Computed values

Compound; Symmetry; System; Method; Remark; E_B(Al 2p) − E_B(Al 2p, perfect crystal) [eV]; Initial-state Al 2p binding-energy shift with respect to the pristine crystal [eV]; Final-state term of the Al 2p CLS (referenced to the defect-free bulk) [eV]
α-Al2O3; R-3c; Ge on Al's site next to interstitial O, charge -3, atom: Al with 7 O at 1.83 to 2.35 Å, 1.9 Å from the defect; r2SCAN ΔSCF; such values missed their lab check, which had only other elements; -0.86; -0.79; -0.07